At the optB88-vdW level, S replacing Se (S_Se) in PdTeSe (P3m1) (on 1 of 9 sublattice sites) shows a DOS within ~0.4 eV of EF of 0.461 states/eV per atom.